HfNb2C3 [P-3m1], spin-orbit: if heavy; the bands' velocities (r2SCAN, with PBEsol's spin-orbit correction); ħω_p (r2SCAN, incl. any SOC correction) 5.32 eV